DFT results

Formula & Symmetry & System & Method & Remark & Result \\
\hline
Cd2PtBa & Cmcm, No. 63 & r2SCAN structure, axes a < c < b & GGA-PBEsol & - & ⟨v_F⟩ 5.94 ×10⁵ m/s \\
Ru_i in amorphous W2C & - & relaxed from the largest voids, mean over sites & r²SCAN & this method missed its lab check; a learned potential made the glass; the glass settled further at some sites; single hops understate the barrier to diffusion & energy barrier of the most facile single hop 1.93 eV; transition-state solution energy for the easiest hop, relative to bulk ruthenium 2.49 eV \\
GaN(0001), with three F for every four top Ga atoms & - & reaction Ga(CH3)* + F* + Al(CH3)3(g) → Ga(CH3)2* + AlF(CH3)2(g) at a top Ga atom (originally bonded to 3 N and 3 F), 1.40 nm² cell & HSE06-D3(BJ)//r2SCAN+rVV10 & not checked against measurements; a state may be metastable; the polar slab has an unscreened field & reaction energy of ligand uptake 1.16 eV \\
Mo(cyclo[C(CH2)CHCHCHCHCH])(PhMe) adsorbed on Mo(110) & - & - & optB88-vdW//rev-vdW-DF2 & the same calculation in rev-vdW-DF2 missed its lab check & formation energy w.r.t. Mo(s) + CH4(g) + H2(g) 10.56 eV \\
splitting of adsorbed Al(N(CH3)2)3Cl into surface-bound Al(N(CH3)2)3 and one chlorine adatom on the aluminum-terminated (110) face of Al3Ti & - & - & harmonic transition-state theory on optB88-vdW//rev-vdW-DF2 & the same calculation in rev-vdW-DF2 missed its lab check on barriers & log10 of the forward rate constant in s⁻¹ at 200 °C 5.4; log10 of the forward rate constant in s⁻¹ at 300 °C 6.9; log10 of the forward rate constant in s⁻¹ at 400 °C 8.0; log10 of the backward rate constant in site⁻¹ s⁻¹ at 300 °C and unit coverages 4.7 \\
hydroxylated (0001) surface of α-Al2O3 with a bridging OH density of 15.3 nm⁻² & - & Si atom (bonded to 2 F, and to O of the surface) of intact adsorbed SiF2, coverage 0.73 per nm² & HSE06 ΔSCF on r2SCAN+rVV10 geometries & its lab check passed, but had no case like this & Si 2p3/2 binding energy (referenced to the vacuum level of the adsorbate-free surface, calibrated to one measured line) 106.27 eV \\
bare Cu(111) surface & - & C atom (bonded to 2 H, C and S) of intact adsorbed BuSH, coverage 1.14 per nm² & RPBE ΔSCF on r2SCAN+rVV10 geometries & not checked against measurements & core-level C 1s binding-energy shift (relative to C bonded to 2 H, C and S in gaseous BuSH, after adding the adsorbate-free surface's work function) -1.28 eV \\
a-SiC:H with 42 at.% H (modeled as Si40C44H60) & - & reaction Si-C + H2O → Si-OH + H-C of one molecule with one Si-C bond, at one 1.9 Å bond picked for a low transition state, with the attacked Si bonded to 4 C, and the leaving C to 4 Si at angles of 86°, 121° and 122° to the bond & r2SCAN+rVV10 & this method missed its lab check on reaction energies; the glass is a bond-switching model & overall reaction energy from the free gas molecule and guest-free glass to the product (negative if downhill) 0.72 eV \\
vacancy–substitutional complex V_S–Hf_W in a freestanding 2H-WS2 sheet & - & - & HSE06 & such sites, shapes and spins missed their lab check & separation between the Hf atom and its closest neighbour, S, for q = +1 2.46 Å; Bader charge of the Hf atom in charge state +1 1.92 e; separation between the Hf atom and its closest neighbour, S, for q = 0 2.45 Å; Bader charge of the Hf atom in charge state 0 1.90 e; N_↑ − N_↓ (q = -1) 1 μ_B; separation between the Hf atom and its closest neighbour, S, for q = -1 2.47 Å \\
4H-SiC & P63mc, No. 186 & O in an interstitial position (O_i), 4H polytype, charge 0, on the C site with 4 Si at 1.88 to 1.90 Å & r²SCAN & such values missed their lab check; the frozen core may make Si's shifts 10 to 20% too large & Si 2p XPS binding energy shift from the pristine host (initial-state approximation, one atom 5.0 Å away from the defect center) -0.16 eV \\
oxygen vacancy in amorphous mixed Ga–Zn oxide, metal ratio Ga:Zn = 5:1 & - & - & DD-PBE0 & a learned potential made the glass; not checked against measurements; only 4 of 32 sites gave a value; in r2SCAN it would probably ionise first at some sites & standard deviation over sites of the lowest single-hop barrier (charge 0, the O about it rearrange, while its electrons stay on the same two metals) 0.59 eV \\
substrate-free ZrO2 film 7 cation layers thick, cut parallel to the (100) plane of the tetragonal P42/nmc crystal & - & indexed on a 3.6 × 3.6 × 5.2 Å cell, bare & one-shot HSE06 on r2SCAN+rVV10 orbitals and geometries & not checked against measurements; the k-mesh can miss a band edge & ionisation energy (mean of both faces) 6.44 eV; E_ea averaged over the two sides 1.44 eV; calculated band gap (counting any surface states) 4.99 eV \\
gas-phase dissociative ionization e⁻ + Zn(iPr) → Zn⁺ + iPr + 2 e⁻ & - & - & ωB97M-V//ωB97X-D3(BJ) & not checked against measurements & thermochemical reaction threshold ΔE(0 K) 9.69 eV \\
Cu2O(100) with 5.6 bridging OH/nm² (model of native copper oxide) & - & MoCl5 adsorbed on a full inhibitor layer of acetic acid (bound by AcOH + OH* → C2H3O2* + H2O; 5.6 per nm²), 1.43 nm² cell & transition-state theory on r2SCAN+rVV10 & not checked against measurements; its electronic state is in doubt; with estimated vibrations & Arrhenius desorption activation energy of the intact molecule at 400 °C 0.94 eV; log10 of the prefactor of molecular desorption in s⁻¹ at 400 °C 16.7; base-10 logarithm of the rate constant for desorption of the intact molecule in s⁻¹ at 250 °C 7.7; base-10 logarithm of the rate constant for desorption of the intact molecule in s⁻¹ at 400 °C 9.7; base-10 logarithm of the rate constant for desorption of the intact molecule in s⁻¹ at 550 °C 11.0 \\
amorphous InGaZnO4 with a low mass density of 5.53 g cm⁻³ & - & O atom (neighbours Ga at 1.83 Å (which has 4 O), In at 2.13 Å (5 O), In at 2.13 Å (5 O)), defect-free, quenched sample 4, 1 eV broadening, energy scale calibrated to ZnO's measured peak & r2SCAN with half a core hole & such values missed their lab check; a learned potential made the glass & E_onset (O K-edge, σ = 0.25 Mb) 531.72 eV; absorption-weighted mean photon energy ⟨E⟩ at the O K edge from 528 to 548 eV 538.83 eV; O K-edge XAS peak position (1st of 2 peaks) 533.3 eV; O K-edge photoabsorption peak location (no. 2 of 2) 538.3 eV \\
amorphous InGaO_x (In/Ga = 1/1) & - & O atom (bonded to 1 In and 2 Ga; 3.75 Å from the defect) at interstitial H (charge -1; as a hydroxyl; nearest metals Ga at 2.3 Å, In at 2.5 Å, In at 2.8 Å, In at 3.1 Å and In at 3.4 Å) & r²SCAN & not checked against measurements; a learned potential made the glass; metals trap two of the electrons, and in HSE06 such forms are almost never as stable as charge +1; includes a lasting rearrangement of the glass; without the cell's charged background, about 0.2 eV higher per unit of positive charge; with the core hole its sign may differ & initial-state O 1s binding energy relative to the average for oxygen in the defect-free film -0.24 eV; initial-state O 1s core-level binding energy shift relative to the same atom in the defect-free structure -0.52 eV \\